DFT results

crystal	symmetry	case	functional	remark	result
transition state of the gas-phase reaction RuO4 + Si(OH)(NH2)3 → RuO3(OSi(NH2)3)(OH)	-	singlet path; second reactant: a molecular model of a silanol on nitride; surface modeled: silicon nitride	ωB97X-D3(BJ)	-	magnitude of the imaginary frequency 1099 cm-1; total Hirshfeld charge on the first reactant's atoms 0.09 e
RhSi (rhodium silicide)	#62	migration of the oxygen interstitial, fastest direction: [010]	r²SCAN + harmonic transition-state theory	not checked against measurements; rough, as the barrier is comparable to kT	log10 of the diffusivity in m²/s (100 °C) -8.0; log10 of the diffusivity in m²/s (400 °C) -7.3; log10 of the diffusivity in m²/s (800 °C) -7.0; activation energy of diffusion (Arrhenius slope at 400 °C) 0.11 eV; log10 of the diffusion prefactor D0 in m²/s (400 °C) -6.5
In/Mo co-substituted rutile TiO₂ (2 In and 1 Mo per 8 f.u., each replacing one Ti)	-	energetically preferred among the configurations studied, mechanically free, space group No. 44 (Imm2)	HSE06 on r²SCAN+rVV10 geometries	not checked against measurements	calculated band gap 3.5 eV
AlI₃* + CuI* → AlI₄* + Cu* step on the (001) surface of θ-CuAl₂ with Al termination	-	-	optB88-vdW//rev-vdW-DF2	the same calculation in rev-vdW-DF2 missed its lab check; further bonds break past the saddle	activation barrier from the separately adsorbed reactants 0.93 eV
amorphous InGaZnO4 (cooled at 270 K/ps)	-	O atom (bonded to 2 In, 1 Ga and 1 Zn; 2.79 Å from the defect) at an O vacancy (charge +2; the missing O was bonded to 3 In and 1 Zn; nearest metals In at 1.8 Å, Zn at 2.2 Å, In at 2.4 Å, In at 2.6 Å and Zn at 3.3 Å)	r2SCAN meta-GGA	such values missed their lab check; a learned potential made the glass; includes a lasting rearrangement of the glass	quadrupole coupling C_Q of ¹⁷O 4.02 MHz; field-gradient asymmetry η 0.51
Si_Al at the Σ5 (310)[001] STGB of CsCl-type NiAl	-	one solute per 0.78 nm² of boundary area	GGA-PBEsol	not checked against measurements	segregation energy from a substitutional site in bulk NiAl (negative if bound) (most stable site) -0.23 eV
NH₃ on a suspended single layer of WS₂	-	molecular adsorption, coverage 0.72 nm⁻²	RPA+rSE@PBEsol//r²SCAN+rVV10	not checked against measurements	adsorption energy (negative if bound) -0.17 eV
oxidation of the Si-Si linkage in SiH₂(SiH₃)-SiH₃ (a molecular model of silicon) in aqueous media with H₂O₂ as the oxidant	-	1 M etchant, +3 explicit H2O, multi-step oxidation	ωB97M-V/SMD//B3LYP-D4	this method missed its lab check	gas-phase electronic part of the Gibbs energy barrier at 25 °C 67.6 kJ/mol; continuum solvation part of the Gibbs energy barrier at 25 °C 15.2 kJ/mol; zero-point part of the Gibbs energy barrier at 25 °C -1.6 kJ/mol; thermal enthalpy part of the Gibbs energy barrier at 25 °C -2.9 kJ/mol; entropic (-TΔS) part of the Gibbs energy barrier at 25 °C 56.3 kJ/mol
clean AlN(101̄0)	-	F atom (bonded to S; one of 5 alike) of intact adsorbed SF6, coverage 1.08 × 10¹⁴ cm⁻²	r²SCAN on r²SCAN+rVV10 geometries	at best metastable, as a reacted form is lower	range of the initial-state F 1s shifts over the like atoms (highest less lowest) 0.12 eV
cleavage of the AsO–O bond in gas-phase AsO₂	-	-	ωB97M-V//ωB97X-D3(BJ)	not checked against measurements	bond dissociation energy at 0 K 3.51 eV
the gas-phase dissociative ionization e⁻ + CoMe(CO) → CoMe + CO⁺ + 2 e⁻	-	-	PBE0-D3(BJ)//ωB97X-D3(BJ)	not checked against measurements; the double hybrid and the other functionals disagree	thermochemical threshold energy at 0 K 15.51 eV
clean Mo(110)	-	reaction MoO2Cl2 → MoO2Cl* + Cl* at a full inhibitor layer of 3-hexyne (bound by hexyne → C6H9* + ½ H2; 3.3 per nm²), 1.54 nm² surface unit cell, gas-phase pressure of 10 Pa	transition-state theory on r²SCAN+rVV10	not checked against measurements; from a constrained structure, not a true saddle; the adsorbed precursor is ionized, so this holds only at about one per cell; the top may be a constrained point on the way into the layer; with estimated vibrations	Arrhenius activation energy of the reaction from the adsorbed state (400 °C) 0.39 eV; log10 of the prefactor of the reaction from the adsorbed state in s⁻¹ (400 °C) 11.8; log10 of the rate constant of the reaction from the adsorbed state in s⁻¹ (400 °C) 8.9
noncentrosymmetric orthorhombic Pca2₁ polymorph of ZrO₂	-	(011) film, +2% biaxial strain, single domain, axis 1 = long axis, axis 3 ∥ P (fluorite reference)	GGA-PBEsol	not checked against measurements	piezoelectric constant d33,f of a clamped film (along its normal) -3.18 pm/V
cubic diamond (carbon)	-	substitutional molybdenum atom, total magnetic moment 1 μB for q = +1 and 2 μB for q = 0	HSE06 hybrid DFT	such energies were too low in their lab check	vertical emission energy if radiative (electron capture at charge +1) 4.39 eV; vertical photoionization energy (electron release from charge 0) 4.59 eV; vertical emission energy if radiative (hole capture at charge 0) 0.71 eV; vertical photoionization energy (hole release from charge +1) 0.91 eV
a free-standing (101) film of 6 cation layers cut from tetragonal (P42/nmc) Hf0.5Zr0.5O2	-	indexed on a 3.6 × 3.6 × 5.2 Å cell, Hf and Zr in alternate planes, with 2 H2O taken up on each face per 45 Å² cell	one-shot HSE06 on r²SCAN+rVV10 orbitals and geometries	not checked against measurements; sensitive to the arrangement of H; the k-mesh can miss a band edge	ionisation energy (face with the higher vacuum level) 7.86 eV; ionisation energy (face with the lower vacuum level) 7.70 eV; electron affinity (face with the higher vacuum level) 1.72 eV; electron affinity (face with the lower vacuum level) 1.56 eV; calculated band gap (counting any surface states) 6.1 eV
formation of adsorbed cyclopentadiene and H* from cyclo[CH₂CH₂CHCHCH]* on Cu(111)	-	-	rev-vdW-DF2	not checked against measurements	reaction energy (each species adsorbed separately) 0.10 eV